We ran r²SCAN on an O atom (bonded to 3 In and 1 Ga; 3.34 Å from the defect) at an O vacancy holding two H (charge +2; as one H on metal and a hydroxyl; the missing O was bonded to 3 In; nearest metals In at 2.0 Å, In at 2.1 Å, In at 2.3 Å, Zn at 3.1 Å and In at 3.2 Å) in am-InGaZnO4 (remark: such values missed their lab check; a learned potential made the glass) and found that its ¹⁷O QCC (C_Q) is 2.59 MHz and its asymmetry parameter η of the electric field gradient tensor is 0.15.